MACE-MPA-0 (machine-learned potential) predicts that Ti3Nb2C2N3 in Imm2 (-1.5% biaxial strain in the (001) plane) has a strain energy of 8.549 meV atom⁻¹ and a ⟨σ∥⟩ (tension positive) of -9.071 GPa.
r2SCAN gives WSiC2 in P3m1 (-3% biaxial strain in the (0001) plane) a computed E_gap of 0.00 eV.
LDA predicts that magnesium sulphide in P6₃mc (biaxially strained by +2% in the (0001) plane) has an electron effective mass of 0.25 m₀.
PW91 gives Au in I4/mmm a DOS within ~0.4 eV of EF of 0.307 states/eV per atom.